Simulation summary

r²SCAN run on Fr2AgInCl6 (Fm-3m), Mg-on-In substitution (Mg_In), 1 in 4 (remark: doubtful: the moment doesn't fit the electron count, so bands are partly filled on this k-mesh) finished: net spin moment of the cell = 0.778 μB, largest spin moment on one atom = 0.090 μB
r²SCAN run on AgCoF4 (Cmmm), Sn substituting for Co, 1 in 4 (remark: not the ground state) finished: net spin moment of the cell = 11 μB, largest spin moment on one atom = 3.006 μB
LDA run on CdZn2Te3 (P3m1), neutral Zn vacancy (V_Zn) (site 4 of 4), 36-atom cell (remark: doubtful: the moment doesn't fit the electron count, so bands are partly filled on this k-mesh) finished: net spin moment of the cell = 0.755 μB, largest spin moment on one atom = 0.115 μB
r2SCAN+D3(BJ)-ATM run on In2GaAl3Sb6 (P-4m2), neutral Al interstitial, 24-atom cell (remark: doubtful) finished: net spin moment of the cell = 0.197 μB, largest spin moment on one atom = 0.043 μB